We ran AM05 on hexagonal Ga2CuHf6 (P-62m, #189) and found that its D(E) averaged from about 0.2 eV below to about 0.2 eV above E_F is 0.939 states/eV per atom. We ran DFT (r2SCAN) on tetragonal MgPb4SeTe4 (I4/mmm, #139) and found that its strong-absorption edge at α = 10 × 10⁴ cm⁻¹ is 1.569 eV, its R at 589 nm is 58.00 %, its index of refraction at 589 nm is 5.728, its imaginary refractive index (589 nm) is 3.047, its index of refraction at 193 nm is 1.382 and its imaginary refractive index (193 nm) is 1.422. We ran DFT-LDA on hexagonal Co6BGa2 (P-62m, #189) (ferromagnetic order) and found that its calculated E_gap is 0.0 eV. We ran HISS on tetragonal Ni4Co (I4/m, #87) ([110]–[001] shear strain: +3%) and found that its calculated E_gap is 0.0 eV. We ran AK13 on C30H18 (C2/c) (at 6 GPa) and found that its conduction-band effective mass is 1.06 m₀. When YPdP (P-6m2) is calculated with hybrid DFT (HSE06), the volume is 19 Å³/atom. We ran DFT-LDA on trigonal H2Mn2O3 (P-3m1, #164) (remark: not the ground state) and found that its formation energy is -1.3 eV atom⁻¹. When tetragonal Ni2UP2 (P4/nmm, #129) is calculated with hybrid DFT (HSE06), the magnetization M is 0.5 μB per atom. We ran PET-OMat-S (machine-learned potential) on Cr4Cu2CN (Pmm2) (-1.5% uniaxial strain along [001]) and found that its ΔE vs. the undeformed cell is 1.703 meV/atom and its uniaxial tensile stress (negative in compression) is -3.428 GPa. When hexagonal CuPdCo4 (P-6, #174) is calculated with hybrid DFT (HSE06) (remark: doubtful: the cells may be in different spin or electronic states, so their differences needn't come from the stated change), the magnetization M is 1.4 μB per atom. We ran PET-OMat-S (machine-learned potential) on rhombohedral CdMg3GeO6 (R3m, #160) and found that its elastic stiffness constant C44 is 12.92 GPa, its Poisson's ratio from the Hill-averaged bulk and shear moduli is 0.401, its speed of sound (longitudinal, polycrystalline) is 5.814 km/s, its v_t (polycrystal) is 2.364 km/s and its Θ_D (elastic) is 340.5 K. When orthorhombic SnGa4Sb2Te (Fmm2, #42) (Fmm2 site ordering) is calculated with hybrid DFT (HSE06), the conduction-band effective mass is 0.03 m₀. We ran DFT (PBEsol) on monoclinic Mn2CoFe3 (C2/m, #12) (remark: doubtful) and found that its magnetization M is 0.2 μB per atom. We ran WC on orthorhombic silicon mononitride (Pnnm, #58) and found that its volume is 13 Å³/atom. We ran DFT (r2SCAN) on rhombohedral SnCdK2I6 (R3, #146) (biaxially strained by +2% in the (0001) plane, cell otherwise fixed) and found that its conduction-band effective mass is 0.36 m₀. When Hf2Se5S (Pm) is calculated with DFT-LDA (remark: doubtful: the gap is so narrow that the bands may be crossed or inverted), the calculated E_gap is 0.1 eV.